{"formula": "EtI adsorbed on bare Mo(110)", "case": "molecularly adsorbed at 0.89 per nm²", "xc": "rev-vdW-DF2", "remark": "at best metastable, as a reacted form is lower in r2SCAN+rVV10", "shortest I_ads–Mo_surf bond distance [Å]": 2.81}